compound, symmetry, case, functional, remark, surface energy [J/m²]
Ni6SbTe2, I4mm, "(100)-oriented surface, 7.5 Å thick layer", GGA-PBEsol, -, 1.2
Fe2Pd3Au, P4/mmm, "(110) surface, 7.7 Å film", HSE, doubtful: it includes the strain energy of another functional's geometry, 1.4
BaAuSbSe3, P21/m, "(010)-oriented surface, 4.1 Å thick layer", r2SCAN+SOC, doubtful: it includes the strain energy of another functional's geometry, 0.3
Rh3Ni, Pm-3m, "(111)-oriented surface, 8.6 Å thick layer", DFT-LDA, doubtful: it includes the strain energy of another functional's geometry, 2.6
Rh7Ni2, P-31m, "(0001)-oriented surface, 12.8 Å thick layer", HSE, doubtful: it includes the strain energy of another functional's geometry, 1.4
MoAlN2, P3m1, "(11-20)-oriented surface, 4.5 Å thick layer", r2SCAN+SOC, doubtful: it includes the strain energy of another functional's geometry, 1.5
Tl2TiO3, Pnma, "(100)-oriented surface, 6.3 Å thick layer", SevenNet-l3i5 (machine-learned potential), -, 0.2
IrCoCuAl, F-43m, "(110)-oriented surface, 8.2 Å thick layer", r²SCAN, -, 1.9
TiFeIrGa, F-43m, "(110)-oriented surface, 6.3 Å thick layer", vdW-DF2, doubtful: it includes the strain energy of another functional's geometry, 1.6
CdHg2Zn2Te5, I-4m2, "(100) surface, 6.7 Å film", vdW-DF3-opt2, doubtful: it includes the strain energy of another functional's geometry, 0.3
MgCuP, P63mc, "(11-20)-oriented surface, 3.9 Å thick layer", HSE12s, doubtful: it includes the strain energy of another functional's geometry, 1.0
Nb4Ru5Zn, P4/mmm, "(110) surface, 8.9 Å film", GGA-PBEsol, -, 2.2
Cs2ZnSi, Cmcm, "(010)-oriented surface, 19.4 Å thick layer", r²SCAN, -, 0.4
Ba2Cu4Zn5, C2/m, "(001)-oriented surface, 12.4 Å thick layer", BLYP, doubtful: it includes the strain energy of another functional's geometry, 0.7
MgSc2Sn2, P4/mbm, "(100)-oriented surface, 7.4 Å thick layer", r²SCAN, -, 1.2
LuCo2Ge2, I4/mmm, "(100)-oriented surface, 3.9 Å thick layer", vdW-DF-cx, doubtful: it includes the strain energy of another functional's geometry, 2.0